Calculated properties

Task: estimate the r2SCAN result for half-Heusler TiRhBi (temperature: 600, carriers: electrons, doping: 19).
Answer: ratio of the maximum n-type power factor along the best axis to the worst-axis power factor at the same carrier concentration (AMSET, 600 K) 1.0, peak n-type ZT at 600 K with an assumed lattice thermal conductivity 1.28, deformation potential constant E1 for electrons 0.8 eV, optical dielectric constant (AMSET input) 19.9, εs (AMSET input) 29.0 and effective polar phonon energy 31 meV

Task: estimate the r2SCAN's bands fitted to HSE06's (with spin-orbit coupling) result for CdZnSb2 (Pca21, orthorhombic) (temperature: 600, bands: hse06, carriers: holes, doping: 19).
Answer: HSE06 band gap of the underlying bands, including spin–orbit coupling 0.41 eV

Q: What does r2SCAN+rVV10 give for the (010) surface of GaSBr (Pmn21)?
A: The γ_surf is 0.12 J/m2.

Task: estimate the r2SCAN, from the Fermi surface result for ScTaC2 (R-3m, rhombohedral).
Answer: average plasma frequency 3.76 eV

Q: What does LDA give for a (1 0 0) slab of MnB4 (manganese tetraboride) (P21/c, monoclinic) (no spin)?
A: The workfunction is 4.93 eV.

Task: estimate the phonons at Γ and the response to a field (r2SCAN) result for Ba3Al2Sb4 (C2/c, monoclinic) (temperature: 900, bands: hse06, carriers: holes, doping: 19).
Answer: εs (AMSET input) 17.8 and effective polar phonon energy 15 meV

Q: What does PBEsol give for Ba13Sn5Te12 (P-3m1, trigonal)?
A: The computed VBM–CBM gap is 0.00 eV.

Task: estimate the AMSET without the carriers' screening of phonons (r2SCAN's bands fitted to HSE06's, with spin-orbit coupling) result for AgCu2AsS4 (I-42m).
Answer: AMSET-predicted Seebeck coefficient α at 600 K for 10¹⁹ cm⁻³ electron doping -231 μV K⁻¹, polar optical phonon scattering rate of electrons in the pure crystal at 600 K 25.8 per ps, Fröhlich scattering fraction for electrons in the impurity-free crystal at 600 K 81 % and electrical conductivity at an electron concentration of 10¹⁹ cm⁻³ and 600 K (AMSET) 153 S/cm